Relaxed structures from a DFT study of the reaction O-H* + SiH3(NsBu2) → O-SiH3* + HNsBu2 (first ligand exchange; NsBu2 = di-sec-butylamido) on amorphous SiO2 with 4.1 OH per nm²

They can include metastable forms, forms that only their symmetry keeps from distorting, and reference structures, such as a clean host or a free molecule. Many lattices were held, and may come from another functional. Learned potentials proposed many of the starting structures, and made any amorphous part.

A slab (8 C, 33 H, 1 N, 60 O and 30 Si atoms), relaxed in r2SCAN+rVV10 with the first 34 atoms held:
132
Lattice="12.0481 0 0 -0.1842 12.0409 0 0 0 27.5" pbc="T T F"
H 6.495 8.504 6
H 1.397 2.37 6.221
H 5.891 4.253 6.189
H 11.44 11.547 6.235
O 0.269 11.591 6.618
O 0.771 2.226 6.933
O 8.161 3.645 7.092
H 10.633 4.226 7.212
Si 6.606 3.958 7.436
Si 6.571 8.685 7.449
Si 0.771 0.764 7.654
O 7.192 10.182 7.743
H 2.94 4.14 7.884
Si 9.444 3.98 8.027
O 5.941 2.668 8.148
O 7.549 7.546 8.092
O 5.076 8.57 8.086
O 2.237 0.405 8.21
O 6.488 5.182 8.481
O 9.145 0.083 8.704
O 11.695 0.874 8.784
O 9.067 5.368 8.81
O 3.884 10.753 8.875
O 9.703 2.679 8.951
Si 7.654 6.183 8.968
Si 7.948 10.878 9
Si 3.326 0.06 9.347
Si 10.2 1.178 9.301
Si 4.285 9.267 9.312
O 8.806 9.659 9.647
O 2.968 8.441 9.835
O 6.863 11.426 10.101
O 5.329 9.28 10.562
O 2.308 11.819 10.685
Si 3.012 4.295 9.33
O 3.002 5.891 9.469
O 4.472 1.165 9.661
Si 5.365 2.517 9.671
O 4.383 3.75 9.991
O 1.803 3.588 10.15
O 7.316 6.415 10.536
Si 2.846 7.024 10.578
O 6.524 2.628 10.819
O 10.351 1.083 10.901
Si 9.202 9.468 11.212
O 1.402 6.804 11.286
O 11.723 3.266 11.546
O 10.696 9.981 11.478
O 4.131 7.035 11.582
Si 1.289 3.311 11.664
O 9.002 7.954 11.708
Si 7.116 11.487 11.706
O 9.049 3.178 11.769
Si 10.452 2.348 11.917
Si 4.961 8.405 11.914
O 7.977 0.859 12.022
Si 7.618 2.43 12.006
Si 7.653 7.082 11.963
Si 2.017 0.29 12.141
O 8.188 10.359 12.104
O 1.951 1.923 12.218
O 0.343 11.782 12.361
O 6.409 8.001 12.49
O 1.662 4.58 12.636
Si 1.166 6.132 12.75
O 5.879 11.336 12.74
Si 11.455 10.552 12.783
O 3.977 9.268 12.857
H 4.479 4.537 12.957
O 7.932 6.051 13.172
O 0.273 9.295 13.313
O 2.777 11.64 13.269
O 10.722 1.804 13.406
O 11.702 6.17 13.352
O 7.169 2.739 13.531
O 1.971 7.164 13.729
O 10.403 11.181 13.863
C 4.577 4.655 14.041
Si 3.377 10.292 13.96
H 5.647 4.73 14.258
H 4.108 5.603 14.31
H 4.356 2.542 14.4
Si 1.187 8.459 14.365
Si 5.964 11.286 14.392
Si 10.337 0.642 14.465
H 2.869 3.455 14.593
H 8.031 10.436 14.585
Si 8.23 6.491 14.723
O 9.687 7.232 14.726
O 8.776 0.872 14.8
C 3.949 3.487 14.785
Si 11.179 6.648 14.837
Si 7.449 1.827 14.872
O 2.288 9.513 14.882
O 7.128 10.253 14.876
O 4.576 10.701 14.947
O 6.261 0.734 14.982
H 7.016 8.365 15.12
O 7.093 7.425 15.357
O 0.145 7.793 15.419
O 8.355 5.155 15.649
H 3.679 7.151 15.677
O 11.274 0.728 15.778
O 11.069 5.377 15.849
H 7.66 3.703 16.023
H 9.272 5.009 15.953
O 7.476 2.749 16.176
H 11.872 4.937 16.178
C 4.167 3.51 16.3
H 11.093 1.403 16.436
H 4.161 1.365 16.476
H 5.245 3.54 16.491
H 5.419 5.631 16.56
H 2.571 2.079 16.719
H 1.076 4.037 16.679
C 3.99 7.192 16.722
H 4.765 7.957 16.816
C 3.641 2.218 16.918
N 3.596 4.724 16.928
C 4.537 5.844 17.175
H 3.134 7.51 17.324
Si 2.048 4.673 17.639
H 1.549 6.04 17.905
H 3.798 2.189 17.998
H 6.603 4.457 18.509
C 4.994 5.906 18.636
H 5.654 6.775 18.75
H 1.886 3.874 18.884
H 5.062 3.773 19.027
C 5.709 4.65 19.109
H 4.116 6.105 19.268
H 6.017 4.738 20.154

A slab (8 C, 33 H, 1 N, 60 O and 30 Si atoms), relaxed in r2SCAN+rVV10 with the first 34 atoms held:
132
Lattice="12.0481 0 0 -0.1842 12.0409 0 0 0 27.5" pbc="T T F"
H 6.495 8.504 6
H 1.397 2.37 6.221
H 5.891 4.253 6.189
H 11.44 11.547 6.235
O 0.269 11.591 6.618
O 0.771 2.226 6.933
O 8.161 3.645 7.092
H 10.633 4.226 7.212
Si 6.606 3.958 7.436
Si 6.571 8.685 7.449
Si 0.771 0.764 7.654
O 7.192 10.182 7.743
H 2.94 4.14 7.884
Si 9.444 3.98 8.027
O 5.941 2.668 8.148
O 7.549 7.546 8.092
O 5.076 8.57 8.086
O 2.237 0.405 8.21
O 6.488 5.182 8.481
O 9.145 0.083 8.704
O 11.695 0.874 8.784
O 9.067 5.368 8.81
O 3.884 10.753 8.875
O 9.703 2.679 8.951
Si 7.654 6.183 8.968
Si 7.948 10.878 9
Si 3.326 0.06 9.347
Si 10.2 1.178 9.301
Si 4.285 9.267 9.312
O 8.806 9.659 9.647
O 2.968 8.441 9.835
O 6.863 11.426 10.101
O 5.329 9.28 10.562
O 2.308 11.819 10.685
Si 3.017 4.3 9.328
O 3 5.894 9.473
O 4.47 1.167 9.661
Si 5.363 2.518 9.669
O 4.39 3.757 9.989
O 1.814 3.577 10.138
O 7.324 6.396 10.545
Si 2.834 7.025 10.584
O 6.526 2.625 10.813
O 10.357 1.089 10.9
Si 9.195 9.472 11.218
O 1.391 6.797 11.29
O 11.727 3.286 11.51
O 10.684 9.982 11.508
O 4.12 7.037 11.59
O 9.054 3.198 11.725
Si 1.293 3.315 11.651
O 8.996 7.954 11.706
Si 7.118 11.501 11.703
Si 10.458 2.374 11.889
Si 4.953 8.407 11.912
O 7.993 0.869 12.018
Si 7.635 2.44 11.983
Si 7.649 7.085 11.964
Si 2.007 0.285 12.14
O 8.172 10.357 12.104
O 1.937 1.918 12.208
O 0.333 11.78 12.364
O 6.404 8.005 12.476
O 1.672 4.578 12.621
O 5.872 11.383 12.734
Si 1.164 6.125 12.763
Si 11.44 10.562 12.814
O 3.989 9.28 12.863
H 4.314 4.221 13.138
O 7.914 6.095 13.222
O 2.763 11.634 13.273
O 10.721 1.856 13.387
O 11.702 6.15 13.369
O 0.25 9.315 13.371
O 7.213 2.773 13.511
O 1.973 7.184 13.711
O 10.386 11.219 13.881
Si 3.375 10.292 13.968
C 4.359 4.252 14.231
H 4.148 2.112 14.388
Si 1.181 8.45 14.387
Si 5.959 11.353 14.383
Si 10.377 0.699 14.462
H 5.416 4.327 14.505
H 2.653 2.982 14.614
H 3.86 5.168 14.555
Si 8.189 6.674 14.727
O 9.696 7.277 14.717
H 8.067 10.654 14.68
O 8.809 0.909 14.816
C 3.726 3.013 14.848
Si 7.487 1.87 14.857
Si 11.166 6.614 14.854
O 2.301 9.498 14.896
O 7.164 10.37 14.877
O 4.586 10.732 14.936
O 6.278 0.8 14.975
H 7.121 8.674 15.086
O 7.122 7.717 15.297
H 1.525 5.1 15.399
O 0.151 7.749 15.434
O 11.358 0.815 15.733
O 11.052 5.331 15.839
O 8.114 5.429 15.817
H 7.742 3.768 15.942
H 11.646 1.683 16.039
O 7.516 2.837 16.134
H 3.387 6.6 16.095
H 10.171 5.163 16.197
H 4.794 7.648 16.28
H 4.037 0.721 16.366
C 3.918 2.89 16.364
H 2.406 1.355 16.629
H 4.993 2.987 16.555
H 0.763 3.192 16.579
H 5.489 5.275 16.608
H 7.537 5.683 16.552
Si 1.63 4.402 16.708
C 4.139 6.952 16.808
C 3.467 1.515 16.852
N 3.236 3.969 17.105
C 4.922 5.786 17.398
H 3.616 7.505 17.595
H 1.128 5.285 17.783
H 3.599 1.422 17.932
C 4.022 4.741 18.079
H 5.646 6.167 18.133
H 5.612 3.307 18.521
H 3.293 5.298 18.684
C 4.814 3.851 19.034
H 4.16 3.124 19.52
H 5.28 4.463 19.811

A slab (8 C, 33 H, 1 N, 60 O and 30 Si atoms), relaxed in r2SCAN+rVV10 with the first 34 atoms held:
132
Lattice="12.0481 0 0 -0.1842 12.0409 0 0 0 27.5" pbc="T T F"
H 6.495 8.504 6
H 1.397 2.37 6.221
H 5.891 4.253 6.189
H 11.44 11.547 6.236
O 0.269 11.59 6.618
O 0.771 2.226 6.933
O 8.161 3.645 7.092
H 10.634 4.226 7.212
Si 6.606 3.958 7.436
Si 6.571 8.685 7.449
Si 0.771 0.764 7.654
O 7.192 10.182 7.744
H 2.94 4.14 7.884
Si 9.444 3.98 8.027
O 5.941 2.668 8.148
O 7.549 7.546 8.092
O 5.076 8.57 8.086
O 2.237 0.405 8.21
O 6.488 5.182 8.481
O 9.145 0.083 8.704
O 11.695 0.874 8.784
O 9.067 5.368 8.81
O 3.884 10.753 8.875
O 9.703 2.679 8.951
Si 7.654 6.183 8.968
Si 7.948 10.878 9
Si 3.326 0.06 9.346
Si 10.2 1.178 9.301
Si 4.285 9.267 9.312
O 8.806 9.659 9.647
O 2.968 8.441 9.835
O 6.863 11.426 10.101
O 5.329 9.28 10.562
O 2.308 11.819 10.685
Si 3.009 4.291 9.33
O 2.989 5.886 9.475
O 4.472 1.164 9.662
Si 5.365 2.517 9.669
O 4.382 3.749 9.991
O 1.801 3.569 10.14
O 7.32 6.419 10.536
Si 2.839 7.024 10.581
O 6.536 2.623 10.802
O 10.356 1.096 10.903
Si 9.202 9.471 11.212
O 1.394 6.807 11.292
O 10.693 9.99 11.483
O 11.737 3.277 11.573
O 4.128 7.03 11.582
Si 1.307 3.312 11.665
O 9.003 7.959 11.713
Si 7.113 11.491 11.703
O 9.051 3.179 11.78
Si 10.459 2.357 11.925
Si 4.961 8.401 11.911
O 7.97 0.862 12.042
Si 7.614 2.437 12.003
Si 7.658 7.081 11.966
Si 2.016 0.284 12.142
O 8.184 10.36 12.103
O 1.961 1.918 12.22
O 0.34 11.787 12.38
O 6.407 7.994 12.493
O 1.727 4.585 12.613
O 5.869 11.324 12.724
Si 1.19 6.124 12.759
O 3.972 9.265 12.849
Si 11.43 10.57 12.798
O 7.947 6.044 13.165
O 2.778 11.638 13.272
O 10.725 1.811 13.415
O 11.746 6.107 13.406
O 0.239 9.317 13.352
O 7.118 2.772 13.507
O 1.982 7.187 13.717
O 10.344 11.209 13.844
Si 3.38 10.286 13.957
Si 1.183 8.467 14.366
Si 5.963 11.282 14.375
Si 10.289 0.666 14.472
H 8.021 10.392 14.459
Si 8.278 6.451 14.719
O 9.735 7.185 14.726
O 8.75 0.991 14.836
O 6.227 0.738 14.944
Si 7.369 1.877 14.865
Si 11.227 6.603 14.892
O 2.29 9.515 14.885
O 7.149 10.274 14.857
O 4.585 10.682 14.941
H 1.756 2.156 15.02
H 0.606 3.486 15.056
H 2.35 3.813 15.111
H 7.048 8.31 15.14
O 7.146 7.375 15.381
O 0.17 7.787 15.437
C 1.562 3.138 15.455
O 8.42 5.093 15.612
O 11.22 0.693 15.795
H 9.333 4.968 15.937
O 11.135 5.373 15.936
H 3.561 1.211 15.984
H 7.555 3.729 16.033
O 7.25 2.804 16.161
H 2.493 5.843 16.15
H 11.002 1.349 16.464
H 11.872 4.997 16.514
H 10.603 3.174 16.897
C 3.318 1.2 17.049
C 1.528 3.024 16.969
H 2.534 0.451 17.208
H 0.794 2.249 17.221
H 3.643 3.317 17.279
C 2.876 2.574 17.54
H 4.216 0.868 17.574
N 1.024 4.278 17.63
Si 2.089 5.681 17.563
C 10.234 3.061 17.923
H 9.149 3.172 17.887
H 1.301 6.858 17.986
H 10.44 2.043 18.275
H 3.312 5.595 18.398
H 10.625 5.1 18.531
H 2.81 2.573 18.636
C 10.884 4.082 18.846
C 0.358 3.967 18.944
H 0.599 2.918 19.162
H 10.472 3.958 19.855
H 0.599 5.843 20.036
C 0.871 4.788 20.123
H 1.956 4.716 20.227
H 0.425 4.411 21.046

A slab (14 H, 60 O and 30 Si atoms), relaxed in r2SCAN+rVV10 with the first 34 atoms held:
104
Lattice="12.0481 0 0 -0.1842 12.0409 0 0 0 27.5" pbc="T T F"
H 6.495 8.504 6
H 1.397 2.37 6.221
H 5.891 4.253 6.189
H 11.44 11.547 6.235
O 0.269 11.591 6.618
O 0.771 2.226 6.933
O 8.161 3.645 7.092
H 10.633 4.226 7.212
Si 6.606 3.958 7.436
Si 6.571 8.685 7.449
Si 0.771 0.764 7.654
O 7.192 10.182 7.743
H 2.94 4.14 7.884
Si 9.444 3.98 8.027
O 5.941 2.668 8.148
O 7.549 7.546 8.092
O 5.076 8.57 8.086
O 2.237 0.405 8.21
O 6.488 5.182 8.481
O 9.145 0.083 8.704
O 11.695 0.874 8.784
O 9.067 5.368 8.81
O 3.884 10.753 8.875
O 9.703 2.679 8.951
Si 7.654 6.183 8.968
Si 7.948 10.878 9
Si 3.326 0.06 9.347
Si 10.2 1.178 9.301
Si 4.285 9.267 9.312
O 8.806 9.659 9.647
O 2.968 8.441 9.835
O 6.863 11.426 10.101
O 5.329 9.28 10.562
O 2.308 11.819 10.685
Si 3.019 4.294 9.329
O 3.01 5.891 9.456
O 4.47 1.165 9.661
Si 5.368 2.515 9.671
O 4.389 3.751 9.99
O 1.814 3.588 10.158
O 7.324 6.418 10.537
Si 2.854 7.019 10.57
O 6.53 2.62 10.812
O 10.356 1.095 10.902
Si 9.199 9.474 11.215
O 1.41 6.783 11.277
O 10.686 10.003 11.498
O 11.734 3.281 11.551
O 4.139 7.025 11.574
Si 1.303 3.31 11.672
O 9.009 7.959 11.711
Si 7.11 11.49 11.706
O 9.044 3.184 11.765
Si 10.452 2.368 11.907
Si 4.965 8.399 11.91
O 7.972 0.86 12.038
Si 7.613 2.434 12.011
Si 7.662 7.083 11.966
Si 2.017 0.279 12.144
O 8.181 10.36 12.104
O 1.95 1.914 12.229
O 0.341 11.784 12.392
O 6.413 7.999 12.488
O 1.699 4.57 12.651
Si 1.185 6.121 12.746
O 5.866 11.324 12.726
O 3.969 9.251 12.85
Si 11.427 10.572 12.815
O 7.948 6.053 13.171
O 11.719 6.134 13.349
O 2.78 11.622 13.264
O 10.721 1.834 13.4
O 0.224 9.308 13.366
O 7.146 2.763 13.524
O 1.971 7.174 13.715
O 10.366 11.223 13.882
Si 3.378 10.274 13.957
Si 1.175 8.452 14.371
Si 5.959 11.282 14.38
Si 10.303 0.698 14.471
H 8.032 10.437 14.529
Si 8.24 6.469 14.731
O 8.758 0.947 14.83
Si 11.199 6.6 14.838
O 9.71 7.189 14.757
O 6.234 0.735 14.946
Si 7.391 1.86 14.882
O 2.282 9.504 14.881
O 7.141 10.268 14.86
O 4.58 10.675 14.939
H 7.044 8.358 15.138
O 7.113 7.415 15.359
O 0.157 7.749 15.425
O 8.346 5.118 15.634
H 1.739 0.822 15.69
H 0.662 2.968 15.667
O 11.23 0.888 15.774
H 11.808 4.64 15.834
O 11.112 5.308 15.833
H 9.254 4.945 15.938
H 7.537 3.714 16.07
Si 0.59 1.585 16.227
O 7.308 2.769 16.187
H 0.631 1.655 17.7

A slab (14 H, 60 O and 30 Si atoms), relaxed in r2SCAN+rVV10 with the first 34 atoms held:
104
Lattice="12.0481 0 0 -0.1842 12.0409 0 0 0 27.5" pbc="T T F"
H 6.495 8.504 6
H 1.397 2.37 6.221
H 5.891 4.253 6.189
H 11.44 11.547 6.235
O 0.269 11.591 6.618
O 0.771 2.226 6.933
O 8.161 3.645 7.092
H 10.633 4.226 7.212
Si 6.606 3.958 7.436
Si 6.571 8.685 7.449
Si 0.771 0.764 7.654
O 7.192 10.182 7.743
H 2.94 4.14 7.884
Si 9.444 3.98 8.027
O 5.941 2.668 8.148
O 7.549 7.546 8.092
O 5.076 8.57 8.086
O 2.237 0.405 8.21
O 6.488 5.182 8.481
O 9.145 0.083 8.704
O 11.695 0.874 8.784
O 9.067 5.368 8.81
O 3.884 10.753 8.875
O 9.703 2.679 8.951
Si 7.654 6.183 8.968
Si 7.948 10.878 9
Si 3.326 0.06 9.347
Si 10.2 1.178 9.301
Si 4.285 9.267 9.312
O 8.806 9.659 9.647
O 2.968 8.441 9.835
O 6.863 11.426 10.101
O 5.329 9.28 10.562
O 2.308 11.819 10.685
Si 3.018 4.295 9.33
O 3.012 5.892 9.457
O 4.471 1.165 9.661
Si 5.368 2.515 9.671
O 4.387 3.75 9.99
O 1.811 3.593 10.159
O 7.323 6.417 10.537
Si 2.854 7.019 10.571
O 6.531 2.621 10.811
O 10.354 1.093 10.902
Si 9.199 9.471 11.214
O 1.411 6.784 11.28
O 10.688 9.993 11.49
O 11.732 3.279 11.553
O 4.137 7.027 11.578
Si 1.301 3.311 11.673
O 9.005 7.958 11.713
Si 7.111 11.491 11.705
O 9.045 3.183 11.77
Si 10.454 2.364 11.911
Si 4.963 8.401 11.911
O 7.972 0.861 12.036
Si 7.613 2.434 12.01
Si 7.658 7.082 11.966
Si 2.014 0.282 12.143
O 8.183 10.361 12.105
O 1.951 1.916 12.225
O 0.337 11.786 12.376
O 6.411 8.001 12.488
O 1.693 4.571 12.655
Si 1.182 6.123 12.748
O 5.866 11.327 12.725
O 3.967 9.256 12.848
Si 11.434 10.568 12.803
O 7.94 6.052 13.173
O 11.715 6.144 13.348
O 0.241 9.309 13.349
O 2.77 11.626 13.27
O 10.725 1.826 13.404
O 7.143 2.762 13.523
O 1.971 7.172 13.72
O 10.366 11.21 13.868
Si 3.376 10.278 13.957
Si 1.179 8.456 14.367
Si 5.96 11.281 14.378
Si 10.306 0.679 14.462
H 8.02 10.404 14.476
Si 8.233 6.476 14.731
O 9.702 7.199 14.749
O 8.762 0.943 14.821
Si 11.193 6.617 14.834
O 6.239 0.732 14.949
Si 7.396 1.856 14.878
O 2.286 9.503 14.884
O 7.142 10.263 14.852
O 4.58 10.68 14.938
H 7.038 8.366 15.137
O 7.106 7.422 15.358
O 0.151 7.766 15.42
O 8.341 5.129 15.64
O 11.243 0.82 15.763
O 11.103 5.334 15.838
H 11.83 4.704 15.906
H 9.247 4.958 15.95
H 0.597 2.927 16.06
H 7.544 3.713 16.065
O 7.329 2.765 16.185
Si 11.843 1.918 16.814
H 10.746 2.628 17.51
H 0.677 1.224 17.769

A slab (14 H, 60 O and 30 Si atoms), relaxed in r2SCAN+rVV10 with the first 34 atoms held:
104
Lattice="12.0481 0 0 -0.1842 12.0409 0 0 0 27.5" pbc="T T F"
H 6.495 8.504 6
H 1.397 2.37 6.221
H 5.891 4.253 6.189
H 11.44 11.547 6.235
O 0.269 11.591 6.618
O 0.771 2.226 6.933
O 8.161 3.645 7.092
H 10.633 4.226 7.212
Si 6.606 3.958 7.436
Si 6.571 8.685 7.449
Si 0.771 0.764 7.654
O 7.192 10.182 7.743
H 2.94 4.14 7.884
Si 9.444 3.98 8.027
O 5.941 2.668 8.148
O 7.549 7.546 8.092
O 5.076 8.57 8.086
O 2.237 0.405 8.21
O 6.488 5.182 8.481
O 9.145 0.083 8.704
O 11.695 0.874 8.784
O 9.067 5.368 8.81
O 3.884 10.753 8.875
O 9.703 2.679 8.951
Si 7.654 6.183 8.968
Si 7.948 10.878 9
Si 3.326 0.06 9.347
Si 10.2 1.178 9.301
Si 4.285 9.267 9.312
O 8.806 9.659 9.647
O 2.968 8.441 9.835
O 6.863 11.426 10.101
O 5.329 9.28 10.562
O 2.308 11.819 10.685
Si 3.014 4.297 9.33
O 3.009 5.893 9.458
O 4.473 1.164 9.662
Si 5.363 2.517 9.669
O 4.387 3.752 9.99
O 1.811 3.587 10.156
O 7.313 6.425 10.531
Si 2.85 7.02 10.575
O 6.525 2.618 10.817
O 10.339 1.089 10.903
Si 9.203 9.467 11.212
O 1.41 6.787 11.284
O 11.734 3.268 11.547
O 10.689 9.995 11.484
O 4.14 7.025 11.574
Si 1.304 3.315 11.675
O 9.002 7.956 11.71
Si 7.109 11.481 11.703
O 9.043 3.178 11.764
Si 10.455 2.361 11.91
Si 4.963 8.398 11.911
Si 7.615 2.435 12.004
Si 7.656 7.078 11.964
Si 2.011 0.284 12.142
O 7.948 0.856 12.072
O 8.188 10.36 12.105
O 1.958 1.918 12.225
O 0.329 11.799 12.373
O 6.411 8 12.494
O 1.694 4.575 12.646
O 5.861 11.293 12.715
Si 1.173 6.126 12.757
O 3.966 9.254 12.849
Si 11.434 10.571 12.797
O 7.938 6.021 13.142
O 11.711 6.165 13.343
O 0.252 9.323 13.337
O 2.765 11.623 13.27
O 10.708 1.825 13.403
O 7.157 2.769 13.533
O 1.972 7.177 13.72
O 10.354 11.212 13.856
Si 3.361 10.269 13.957
Si 1.167 8.453 14.367
H 7.989 10.284 14.386
Si 5.957 11.228 14.361
Si 10.335 0.675 14.471
Si 8.268 6.388 14.71
O 9.695 7.175 14.72
Si 7.403 1.812 14.831
O 7.141 10.225 14.845
O 6.257 0.689 14.929
O 8.795 0.975 14.886
Si 11.197 6.596 14.858
O 2.276 9.503 14.888
O 4.57 10.67 14.939
H 7.006 8.209 15.182
O 7.107 7.269 15.391
O 0.133 7.784 15.414
O 8.547 5.041 15.555
O 11.289 0.797 15.752
H 0.949 2.694 15.829
H 7.884 4.367 15.787
O 11.277 5.338 15.864
H 10.406 4.933 16.015
O 7.248 2.82 16.101
Si 0.023 1.912 16.676
H 7.206 2.441 16.982
H 11.068 2.801 17.308
H 0.767 1.175 17.718

A slab (14 H, 60 O and 30 Si atoms), relaxed in r2SCAN+rVV10 with the first 34 atoms held:
104
Lattice="12.0481 0 0 -0.1842 12.0409 0 0 0 27.5" pbc="T T F"
H 6.495 8.504 6
H 1.397 2.37 6.221
H 5.891 4.253 6.189
H 11.44 11.547 6.235
O 0.269 11.591 6.618
O 0.771 2.226 6.933
O 8.161 3.645 7.092
H 10.633 4.226 7.212
Si 6.606 3.958 7.436
Si 6.571 8.685 7.449
Si 0.771 0.764 7.654
O 7.192 10.182 7.743
H 2.94 4.14 7.884
Si 9.444 3.98 8.027
O 5.941 2.668 8.148
O 7.549 7.546 8.092
O 5.076 8.57 8.086
O 2.237 0.405 8.21
O 6.488 5.182 8.481
O 9.145 0.083 8.704
O 11.695 0.874 8.784
O 9.067 5.368 8.81
O 3.884 10.753 8.875
O 9.703 2.679 8.951
Si 7.654 6.183 8.968
Si 7.948 10.878 9
Si 3.326 0.06 9.347
Si 10.2 1.178 9.301
Si 4.285 9.267 9.312
O 8.806 9.659 9.647
O 2.968 8.441 9.835
O 6.863 11.426 10.101
O 5.329 9.28 10.562
O 2.308 11.819 10.685
Si 3.013 4.295 9.33
O 3.003 5.891 9.459
O 4.473 1.165 9.662
Si 5.363 2.518 9.669
O 4.386 3.753 9.989
O 1.811 3.579 10.152
O 7.312 6.422 10.531
Si 2.848 7.019 10.575
O 6.522 2.623 10.821
O 10.336 1.087 10.904
Si 9.204 9.47 11.213
O 1.408 6.787 11.284
O 11.732 3.267 11.543
O 10.692 9.988 11.494
O 4.139 7.024 11.572
Si 1.302 3.308 11.671
O 8.999 7.958 11.709
Si 7.107 11.482 11.703
O 9.041 3.179 11.763
Si 10.453 2.361 11.909
Si 4.96 8.398 11.91
Si 7.612 2.439 12.009
Si 7.653 7.083 11.961
Si 2.011 0.278 12.144
O 7.941 0.859 12.075
O 8.192 10.366 12.105
O 1.952 1.912 12.225
O 0.332 11.784 12.374
O 6.409 8.002 12.491
O 1.696 4.57 12.639
O 5.858 11.289 12.712
Si 1.176 6.119 12.755
O 3.964 9.251 12.85
Si 11.439 10.559 12.809
O 7.936 6.034 13.147
O 11.714 6.149 13.347
O 2.766 11.616 13.27
O 10.708 1.827 13.402
O 0.247 9.308 13.355
O 7.168 2.778 13.542
O 1.977 7.167 13.72
O 10.367 11.206 13.872
Si 3.361 10.265 13.96
Si 1.172 8.438 14.377
H 8.009 10.342 14.431
Si 5.954 11.24 14.36
Si 10.351 0.674 14.474
Si 8.259 6.43 14.709
O 9.706 7.177 14.731
Si 7.418 1.81 14.836
O 7.144 10.243 14.849
O 6.255 0.706 14.912
O 8.804 0.964 14.879
Si 11.2 6.576 14.861
O 2.282 9.489 14.891
O 4.573 10.67 14.938
H 7.032 8.286 15.157
O 7.116 7.344 15.369
O 0.149 7.75 15.425
O 8.483 5.083 15.578
H 7.816 4.381 15.653
O 11.332 0.756 15.752
O 11.243 5.302 15.853
H 10.355 4.942 16.014
O 7.317 2.761 16.141
H 11.491 1.611 16.161
Si 7.637 2.548 17.758
H 9.104 2.597 17.96
H 7.108 1.236 18.187
H 6.98 3.657 18.473

A free molecule (8 C, 19 H and 1 N atoms), relaxed in r2SCAN+rVV10:
28
pbc="F F F"
H 0.472 -0.791 -0.858
C 0.677 -1.536 2.623
C -0.343 -1.925 1.563
C -0.806 -0.744 0.713
C -1.975 -1.138 -0.19
N 0.328 -0.203 -0.043
C 0.195 1.194 -0.458
C 0.636 2.107 0.678
C 1.031 1.444 -1.711
C 0.489 0.769 -2.965
H 0.256 -0.801 3.316
H 1.559 -1.09 2.16
H 0.993 -2.403 3.209
H 0.08 -2.686 0.893
H -1.221 -2.386 2.034
H -1.139 0.05 1.394
H -2.843 -1.463 0.391
H -1.681 -1.966 -0.844
H -2.288 -0.303 -0.824
H -0.856 1.438 -0.711
H 1.7 1.957 0.882
H 0.087 1.895 1.599
H 0.471 3.158 0.422
H 2.057 1.11 -1.508
H 1.082 2.525 -1.878
H -0.537 1.091 -3.167
H 0.48 -0.322 -2.883
H 1.094 1.018 -3.839

A free molecule (8 C, 19 H and 1 N atoms), relaxed in r2SCAN+rVV10:
28
pbc="F F F"
H 0.076 -0.172 -1.234
C -2.811 -1.241 0.56
C -2.49 0.04 -0.196
C -1.133 0.636 0.174
C -0.967 2.034 -0.422
N -0.065 -0.282 -0.234
C 1.211 -0.116 0.464
C 1.16 -0.851 1.797
C 2.349 -0.651 -0.402
C 2.626 0.169 -1.656
H -2.866 -1.052 1.637
H -2.033 -1.988 0.391
H -3.77 -1.661 0.246
H -3.267 0.792 -0.013
H -2.496 -0.149 -1.279
H -1.085 0.712 1.269
H -1.08 1.99 -1.511
H -1.718 2.729 -0.037
H 0.02 2.45 -0.202
H 1.423 0.953 0.664
H 2.074 -0.676 2.372
H 0.313 -0.524 2.405
H 1.051 -1.925 1.622
H 3.255 -0.685 0.213
H 2.113 -1.689 -0.67
H 3.485 -0.226 -2.204
H 2.844 1.211 -1.4
H 1.78 0.173 -2.35
